DFT results

Q: What does r²SCAN give for O at the asymmetric 35.4° grain boundary (1 -4 1)/(-11 -4 5) (Σ27) in bcc Mo (lowest arrangement found, 6.33 solute atoms per nm²) (remark: the solute changed the boundary's structure)?
A: The shortest O–Mo interatomic distance is 1.94 Å, the avg. Bader charge (O solutes) is -1.17 e and the Voronoi volume averaged over the oxygen impurity atoms is 12.2 Å3.